| Crystal | Case | Theory | Remark | Result |
|---|---|---|---|---|
| dissociation of adsorbed cyclo[CH(O)CHCHCH₂CHCH] into cyclo[CH(O)CHCHCHCHCH]* and H* on Rh(100) | - | harmonic transition-state theory on RPBE//rev-vdW-DF2 | - | log10 of the forward rate constant in s⁻¹ (200 °C) 8.0; log10 of the forward rate constant in s⁻¹ (300 °C) 8.9; log10 of the forward rate constant in s⁻¹ (400 °C) 9.6; log10 of the backward rate constant in s⁻¹ (300 °C, per site at unit coverages) 4.9 |
| reaction IrCp(CO)2* → IrCp(CO)* + CO* on Ir(111) precovered with 5.6 CO per nm² | 1.61 nm² cell | harmonic transition-state theory on rev-vdW-DF2 | this method missed its lab check on clean surfaces' barriers; an adsorbate's ring lies on the surface, and has nearly left its metal; may be too fast, as any rise to the separated fragments isn't counted | log10 of the forward rate constant in s⁻¹ (200 °C) 10.2; log10 of the forward rate constant in s⁻¹ (300 °C) 10.6; log10 of the forward rate constant in s⁻¹ (400 °C) 10.9 |
| the reaction AlH3(N(CH3)3)* → AlH3* + N(CH3)3* on Ru(0001) precovered with 1.3 hfac per nm² | 1.59 nm² cell, hfac: hexafluoroacetylacetonate | harmonic transition-state theory on rev-vdW-DF2 | this method missed its lab check on clean surfaces' barriers; it may split as it lands; may be too fast, as any rise to the separated fragments isn't counted | log10 of the forward rate constant in s⁻¹ (200 °C) -6.5; log10 of the forward rate constant in s⁻¹ (300 °C) -3.2; log10 of the forward rate constant in s⁻¹ (400 °C) -0.8 |